Simulation summary

compound; space group; system; functional; remark; result; experiment
amorphous 2:3:1 indium-gallium-zinc oxide; -; "O atom (bonded to 2 In, 1 Ga and 1 Zn; 1.82 Å from the defect) at interstitial H (charge +1; as a hydroxyl; nearest metals Ga at 2.5 Å, Zn at 2.6 Å, Zn at 2.8 Å, In at 2.9 Å and In at 2.9 Å)"; r2SCAN; "such values missed their lab check; a learned potential made the glass"; "NQCC C_Q for ¹⁷O -1.82 MHz; EFG asymmetry parameter η 0.66"; -
cubic AlSb (aluminum antimonide); F-43m, no. 216; Be substituting for Al at the Al core of a 30° Shockley partial, Burgers vector 1/6⟨112⟩, line along ⟨110⟩, glide plane (111), core structure: glide set, with its core atoms paired along the line, one defect per 17.5 Å of line; HSE06 on r²SCAN geometries; "not checked against measurements; includes the potential of a charged line, which depends on the cell"; Fermi level above the bulk VBM at which the defect at the core changes between charge states +1 and -1 0.79 eV; -
splitting of AlH3(N(CH3)3)* into AlH3* and N(CH3)3* on the Mo(110) surface precovered with 10.7 O per nm²; -; 1.12 nm² cell; harmonic transition-state theory on rev-vdW-DF2; "this method missed its lab check on clean surfaces' barriers; the layer has a lower arrangement that the search missed; the layer rearranges into a higher form than its reference, and a lower one may exist; only an estimate, as no saddle converged; may be too fast, as any rise to the separated fragments isn't counted; further bonds break past the saddle"; log10(reaction probability per collision from the gas) at 300 °C, site blocking by the layer ignored 0.0; -
sinoite (disilicon dinitride oxide); -; titanium substitutional on silicon (Ti_{Si}), net spin 1 μB at charge -1 and 2 μB at charge -2; HSE06; "one charge is never the lowest (negative U); such energies were too low in their lab check"; "vertical excitation energy from the defect level to the CBM, initial charge state -2 1.01 eV; classical (Franck-Condon) emission energy for radiative hole capture at charge -2 5.58 eV"; -
amorphous ternary oxide containing gallium and zinc in a mole ratio of 1 to 5; -; "O atom (neighbours Zn at 1.92 Å (which has 4 O), Zn at 1.94 Å (4 O), Zn at 1.98 Å (4 O); 2.41 Å from the defect) at interstitial H (charge -1; as H on metal; nearest metals Zn at 1.7 Å, Zn at 1.7 Å, Zn at 2.2 Å, Zn at 2.8 Å and Zn at 3.4 Å)"; r²SCAN ΔSCF; "not checked against measurements; a learned potential made the glass; usually not the lowest form at this charge; without the cell's charged background, about 0.2 eV higher per unit of positive charge"; O 1s core-level binding energy shift relative to the O average in the defect-free film -1.02 eV; -
bare ruthenium (0001) substrate; -; "band of the Pt-C stretch of CH3 bonded to Pt (mixed with the skeletal bend at C bonded to three C and Pt; skeletal bend at CH bonded to two C, Pt and Ru; one mode per cell) at the reacting site after the step Pt(MeCp)Me3 → C9H15Pt* + H* (Pt(MeCp)Me3 dissociates at a C-H bond of the ring's methyl), 1.0 nm² cell"; PBEsol; "such values missed their lab check in r2SCAN+rVV10; the product may have lower forms"; harm. freq. 579 cm-1; -
Pmc21 MgZnO2 doped with 2.6×10^21 cm^-3 Hf on Zn sites (12.5% substitution); -; ordered alloy, periodic array of neutral dopants, at the undoped r2SCAN lattice, no spin-orbit coupling; HSE06 on r²SCAN geometries; "not checked against measurements; the host is distorted throughout the cell"; "valence-band shift ΔE_v relative to the undoped crystal, aligned at the host cores -0.204 eV; spectral weight retained by the valence band edge 64 %; Hf contribution to the valence band maximum 0.5 %"; -
oxygen vacancy near the interface between amorphous Al2O3 and ZnO(11-20); -; 2.3 Å into the ZnO from interface 1, at a site bonded to 4 Zn; HSE06; "one site in one model; a metastable level; this method missed its lab check"; "E(+2/+1) − E_V, with E_V of ZnO 2.49 eV; (+2/+1) charge transition level below the CBM of ZnO 0.03 eV; (+2/+1) charge transition level above the VBM of amorphous Al2O3 2.24 eV; E_C − E_t (+2/+1, a-Al2O3) 3.20 eV; E(+1/0) − E_V, with E_V of ZnO 1.96 eV; (+1/0) charge transition level below the CBM of ZnO 0.56 eV"; -
pristine (10-10) face of GaN; -; ordered monolayer of the carboxylic acid C7H5F9O2 (R-COOH → RCOO* + H*, R = 1H,1H,2H,2H-perfluorohexyl, H* on a surface anion), 2.03 molecules per nm², 1 per cell; BEEF-vdW on rev-vdW-DF2 geometries; "this kind of calculation missed its lab check; such changes were mostly too negative"; vacuum level shift ΔE_vac on coating, excluding band bending -0.02 eV; -
gaseous BiMe; -; name: methylbismuth; G0W0@ωB97X-D3(BJ)//ωB97X-D3(BJ); not checked against measurements; "binding energy of occupied level 1, counted from the highest, with levels of like energy grouped 8.0 eV; binding energy of occupied level 2, counted from the highest, with levels of like energy grouped 9.7 eV; binding energy of occupied level 3, counted from the highest, with levels of like energy grouped 10.1 eV; binding energy of occupied level 4, counted from the highest, with levels of like energy grouped 14.2 eV; binding energy of occupied level 5, counted from the highest, with levels of like energy grouped 16.5 eV; binding energy of occupied level 6, counted from the highest, with levels of like energy grouped 18.4 eV"; -
C-type yttrium oxide; -; nitrogen substitutional on oxygen adjacent to a fluorine substitutional on oxygen (N_{O}–F_{O}), charge -1, spin 1/2, about C1 symmetry, nucleus: Y with 6 O at 2.24 to 2.38 Å, 3.82 Å from the atom with the most spin; DD-PBE0 on HSE06 geometries; "hardly checked against measurements for such a metal; this charge is never the stable one; the orbital term is left out, and may be large; the isotropic part lacks core polarization"; "⁸⁹Y isotropic hyperfine coupling constant -24.9 MHz; anisotropic ⁸⁹Y hyperfine parameter b (A∥ = a + 2b) -2.89 MHz"; -
diffusion of the pair of substitutional P and a vacancy on Si sites along the coincidence interface of C54 TiSi2(001) with Si-terminated 3C-SiC(111); -; matched at 3:7 surface cells, rotated by 10.7°, SiC strained by 1.6% and 1%, with a the shortest axis and c the longest; RPBE; "the same calculation in r2SCAN missed its lab check; an idealized interface"; "migration energy along [110] 1.79 eV; E_m (in-plane, ⊥ [110]) 1.79 eV; excess migration barrier over bulk for the easiest direction 1.18 eV; migration barrier in the easiest direction minus the bulk's, plus the segregation energy -0.79 eV"; -
beta-gallium oxide; -; oxygen-site vacancy adjacent to a lithium substitutional on gallium (V_{O}–Li_{Ga}), on the Ga site with 6 O neighbours at a mean 2.00 Å and the O site with 3 Ga neighbours at a mean 1.87 Å, net spin 1 μB at charge -1 and 0 μB at charge -2, in a metastable form at charge -1; r2SCAN; "one charge is never the lowest (negative U); the host also self-traps holes; from an extrapolated curve; such barriers missed their lab check, and real ones can be far lower"; classical hole capture barrier at charge -2 from the configuration coordinate diagram 0.15 eV; -
added Rh atom in borophosphosilicate glass, 3 B + 2 P per 14 Si; -; charge -1, Fermi level at mid-gap, mean over cells' lowest sites; r2SCAN; "not checked against measurements; the glass is a bond-switching model"; "dissolution energy relative to bulk Rh 4.03 eV; solution energy with a gas-phase Rh atom as reference -1.38 eV"; -
the transition state of the gas-phase reaction RuCp2 + Si(OH)(OSiH3)3 → RuCp(OH) + Si(OSiH3)3(cyclo[CHCHCHCHCH]); -; "singlet path, step 1 of 2; second reactant: a molecular model of a lone silanol; surface modeled: silica"; ωB97X-D3(BJ); another of the model's groups binds in the highest saddle, which may lie too low; "magnitude of the imaginary vibrational frequency 163 cm-1; Hirshfeld fragment charge (first reactant) 0.22 e"; -
cubic TiN (titanium nitride); Fm-3m, no. 225; (221) facet, unreconstructed, vicinal to Ti-ended (111), lowest-energy edge termination in PBEsol at midway chemical potentials, whose least coordinated atom is Ti with 3 neighbours, with 0.67 more N atoms per period than the crystal and its terraces would have; RPBE on rescaled PBEsol geometries; not checked against measurements; work function Φ 3.94 eV; TiN (Fm-3m): work function 4.7 eV